HSE06 run on m-ZrO2, N(O), charge 0, spin 1/2, on the O site with 3 Zr at a mean 2.09 Å, about C1 symmetry, nucleus: Zr with 6 O at 2.07 to 2.28 Å and 1 N at 2.12 Å, 2.12 Å from the atom with the most spin (remark: this charge is never the stable one; the isotropic part lacks core polarization) finished: ⁹¹Zr dipolar hyperfine term T (A∥ = a_iso + 2T) = -1.83 MHz
HSE06 on r2SCAN geometries run on amorphous phase of In-Ga-Zn-O with 5:1:3 cation stoichiometry, In atom (neighbours O at 2.05, 2.13, 2.13, 2.14 and 2.33 Å; nearest metal Zn at 2.89 Å; 2.25 Å from the defect) at an O vacancy (charge +1; the missing O was bonded to 3 In and 1 Zn; nearest metals Zn at 1.9 Å, In at 2.1 Å, In at 2.2 Å, In at 2.8 Å and Zn at 3.0 Å) (remark: a learned potential made the glass; it may ionize in a larger cell; this form is never the stable one in HSE06) finished: s-channel spin population in the atom's projector augmented-wave sphere = 0.006 electrons, p-electron spin moment of the atom within its PAW sphere = 0.002 electrons, d spin density integrated over the atom's PAW sphere = 0.002 electrons
PBEsol on HSE06 geometries run on Si-I, H(i)–Fe(i) complex, charge +2, spin 3/2, about Cs symmetry finished: sum of Fe atomic spin populations = 2.00 electrons, sum of H atomic spin populations = 0.00 electrons, sum of Si atomic spin populations = 1.01 electrons
RPBE//r2SCAN+rVV10 run on bulk CoO crystal in Fm-3m, etch reaction CoO(s) + 2 HCOOH(g) → Co(HCOO)2(g) + H2O(g) (remark: only r2SCAN+rVV10 has a lab check's verdict; its electronic state is in doubt) finished: overall reaction energy, normalized per atom removed = 0.24 eV
rev-vdW-DF2//r2SCAN+rVV10 run on clean Cu(111) surface, reaction AlMe3 → C3H8Al* + H* (by C-H scission; AlMe3 = trimethylaluminium), 0.88 nm² cell (remark: r2SCAN+rVV10 missed its lab check on barriers) finished: energy barrier with respect to the adsorbed state = 1.07 eV, apparent activation energy relative to the separated reactants = 0.33 eV
r2SCAN ΔSCF on HSE06 geometries run on non-crystalline HfO2 layer over a non-crystalline InGaZnO4 underlayer, In atom (bonded to 4 O at 2.03 to 2.17 Å; 2.6 Å into the amorphous InGaZnO4 from the interface) in a stack (remark: atoms' shifts narrowly missed their lab check; one small model of the interface) finished: core-level shift (CLS) of In 3d from its mean binding energy at interior sites of the amorphous InGaZnO4 = 0.13 eV
rev-vdW-DF2//r2SCAN+rVV10 run on OH-terminated amorphous HfO2 (6.7 OH nm⁻²), reaction [C4H9O3P]H* + Hf(OtBu)4 → [C4H9O3P]Hf(OtBu)3* + tBuOH (Hf(OtBu)4 = tetrakis(tert-butoxo)hafnium) at a full inhibitor layer of butylphosphonic acid (bound by BuPO3H2 + OH* → PC4H10O3* + H2O; 3.3 per nm²), less one molecule per cell,, 1.19 nm² cell (remark: not checked against measurements; one patch of a glass that a learned potential made; other bonds change too) finished: ΔE_r for forming the adsorbed products from the non-interacting reactants = -0.84 eV, ΔE, separated reactants → separated products = -0.10 eV
PBEsol + non-self-consistent spin-orbit coupling on rescaled r2SCAN geometries run on Os in P63/mmc, No. 194, free-standing (11-20) slab, 0.69 nm thick,, 5 atomic layers, 300 K, current along [0001] (remark: not checked against measurements) finished: ballistic electrical conductance per unit width with a rigid -0.2 eV shift of the Fermi level = 9.19 G₀/nm, ballistic electrical conductance per unit width with a rigid -0.1 eV shift of the Fermi level = 9.54 G₀/nm, ballistic electrical conductance per unit width with a rigid +0.1 eV shift of the Fermi level = 9.35 G₀/nm, ballistic electrical conductance per unit width with a rigid +0.2 eV shift of the Fermi level = 8.81 G₀/nm